formula & space group & system & lab value & functional & result \\
\hline
cadmium dichloride & R-3m, rhombohedral & 2D sheet, 2-layer-thick film & - & HSE06@PBE & E_vac − E_CBM 3.91 eV \\
PdPt2IrSi4 & Pm, monoclinic & - & - & PET-OMat-S (machine-learned potential) & compression modulus 177 GPa \\
GaIn3GeTe5 & C2, monoclinic & P substituting for Te (P_Te) (site 5 of 5), 1 in every 15 substituted & - & r2SCAN & energy of substitution 0.60 eV \\
zinc-blende GaP & F-43m & Cd substituting for Ga, 1 in 16 & undoped GaP (zincblende, F-43m): band gap 2.2 eV (300 K) & PBE & computed largest eigenvalue gap in the neighborhood of the Fermi level 1.603 eV; computed HOMO-LUMO gap 0.000 eV \\